{"compound": "SnPdY", "space_group": "P-62m", "method": "PBEsol", "bulk modulus [GPa]": 106}
{"compound": "copper tungsten selenide (Cu2WSe4)", "space_group": "P-42m", "method": "r²SCAN+rVV10", "volume [Å³/atom]": 24.0}
{"compound": "(110)-oriented ZnNiHfMg surface", "space_group": "F-43m", "system": "11.1 Å thick layer", "method": "LDA", "density of states within about 0.2 eV of the Fermi level [states/eV per atom]": 0.625}
{"compound": "In5Sr", "space_group": "P6/mmm", "system": "neutral Sr-on-In antisite (Sr_In) (14-fold site), 36-atom supercell", "method": "r²SCAN+rVV10", "remark": "doubtful", "density of states within about 0.4 eV of the Fermi level [states/eV per atom]": 0.508}
{"compound": "Au3TiMg2", "space_group": "P4/mmm", "method": "PBEsol", "density of states within about 0.2 eV of the Fermi level [states/eV per atom]": 0.527, "spin polarisation near the Fermi level [%]": 16.18, "largest spin moment on one atom [μB]": 0.632}
{"compound": "Sc5Sb3S", "space_group": "P63/mcm", "method": "HSE03", "density of states within about 0.4 eV of the Fermi level [states/eV per atom]": 0.582}
{"compound": "In2Zn5Se8", "space_group": "I-4m2", "method": "r2SCAN", "volume [Å³/atom]": 24.9}
{"compound": "PtIn2", "space_group": "Fm-3m", "system": "(311) surface, 7.7 Å film", "method": "LDA", "remark": "doubtful: it includes the strain energy of another functional's geometry", "surface energy [J/m2]": 1.41}
{"compound": "(001)-oriented CuCo8 surface", "space_group": "I4/mmm", "system": "7.0 Å thick layer", "method": "r2SCAN", "net magnetic moment [μB/atom]": 1.69}
{"compound": "Cd4Hg3Se3Te4", "space_group": "Cm", "method": "PBE0", "computed widest gap near the Fermi level [eV]": 1.005, "computed gap between filled and empty levels [eV]": 1.005}
{"compound": "Al4Ir5Mo", "space_group": "P4/mmm", "system": "neutral Ir vacancy (V_Ir) (site 3 of 3), pure-element reservoirs, 40-atom supercell", "method": "PET-OMat-S (machine-learned potential)", "formation energy [eV]": 1.59}
{"compound": "ordered ScInTe0.75Se1.25", "space_group": "Cm", "method": "PBEsol", "formation energy [eV/atom]": -1.04}
{"compound": "powellite (calcium molybdate)", "system": "(001) facet, 8.5 Å thick layer", "method": "PBEsol", "electron affinity [eV]": 4.10}
{"compound": "MgPtTe", "space_group": "F-43m", "system": "neutral Mg-on-Pt antisite, 24-atom cell", "method": "HSE06", "density of states within about 0.4 eV of the Fermi level [states/eV per atom]": 0.243}
{"compound": "SnTe3", "space_group": "P4/nmm", "system": "(100) surface, 11.0 Å film", "method": "HSE06", "remark": "doubtful", "density of states within about 0.2 eV of the Fermi level [states/eV per atom]": 0.265}
{"compound": "AgPdCa4", "space_group": "P4/mcc", "method": "PBEsol", "density of states within about 0.4 eV of the Fermi level [states/eV per atom]": 0.714, "shear modulus (Hill average) [GPa]": 16.17, "Young's modulus (Hill average) [GPa]": 42.21, "elastic constant C11 [GPa]": 63.78, "elastic constant C12 [GPa]": 27.71, "elastic constant C13 [GPa]": 21.00}
{"compound": "(100)-oriented NiIr2Fe surface", "space_group": "I-4m2", "system": "7.3 Å thick layer", "method": "r2SCAN", "density of states within about 0.2 eV of the Fermi level [states/eV per atom]": 0.832, "spin polarisation near the Fermi level [%]": -8.21, "largest spin moment on one atom [μB]": 3.262}
{"compound": "IrPbNaH6", "space_group": "F-43m", "system": "substitutional Pt on the Ir site (Pt_Ir), site fraction 1/4", "method": "r²SCAN+rVV10", "substitution energy [eV]": 1.47}
{"compound": "(11-20)-oriented HNiOCl surface", "space_group": "P63mc", "system": "6.6 Å thick layer", "method": "HSE06", "net magnetic moment [μB/atom]": 0.50}
{"compound": "(110)-oriented FeTaZr2 surface", "space_group": "P4mm", "system": "6.6 Å thick layer", "method": "r2SCAN", "net magnetic moment [μB/atom]": 0.08}
{"compound": "Cd3Hg2ZnTe6", "space_group": "P1", "system": "neutral Te vacancy (site 1 of 6), 36-atom cell, from the pure elements", "method": "MS1", "remark": "doubtful: it includes the strain energy of another functional's geometry", "formation energy [eV]": 1.81}
{"compound": "(10-10)-oriented In3NiPd surface", "space_group": "P-3m1", "system": "15.4 Å thick layer", "method": "HSEsol", "density of states within about 0.2 eV of the Fermi level [states/eV per atom]": 0.308}
{"compound": "(010)-oriented CdRb2FCl3 surface", "space_group": "Immm", "system": "12.9 Å thick layer", "method": "HSE12s", "ionization energy [eV]": 7.26}
{"compound": "Mn2Pd3Ag5Au", "space_group": "Cm", "method": "HSE06", "remark": "doubtful: it includes the strain energy of another functional's geometry", "formation energy [eV/atom]": -0.22}
{"compound": "ordered Cd0.25Zn0.75Se0.75Te0.25", "space_group": "Imm2", "method": "PBEsol", "volume [Å³/atom]": 25.2}
{"compound": "Al3Ga4P7", "space_group": "Imm2", "system": "substitutional Sn on the Ga site (Sn_Ga) (site 1 of 2), site fraction 1/8", "method": "r²SCAN+D3(BJ)-ATM", "substitution energy [eV]": 2.00}
{"compound": "Ga3Ni9BC2", "space_group": "P-3m1", "method": "HSE06", "formation energy [eV/atom]": -0.14}
{"compound": "TiAsSe4", "space_group": "P2/m", "method": "r²SCAN+D3(BJ)", "density of states within about 0.4 eV of the Fermi level [states/eV per atom]": 0.391}
{"compound": "BiIn2Ni2", "space_group": "P3m1", "method": "HSE06", "computed band gap [eV]": 0.00}
{"compound": "RhCoNi4Al6", "space_group": "Pmm2", "system": "neutral Ni vacancy (site 4 of 4), 24-atom cell", "method": "r2SCAN", "mean outward shift of the defect site's first shell of neighbours [Å]": -0.065, "largest shift of a host atom [Å]": 0.086}
{"compound": "Co4IrNb", "space_group": "F-43m", "system": "neutral Nb vacancy (V_Nb), 24-atom supercell", "method": "PBEsol", "density of states within about 0.4 eV of the Fermi level [states/eV per atom]": 1.297, "spin polarisation near the Fermi level [%]": -50.74, "net spin moment of the cell [μB]": 24.87, "largest spin moment on one atom [μB]": 1.574}
{"compound": "(010)-oriented ordered Cd0.75Hg0.25Se0.25Te0.75 surface", "space_group": "Cm", "system": "9.1 Å thick layer", "method": "PBEsol", "electron affinity [eV]": 4.17}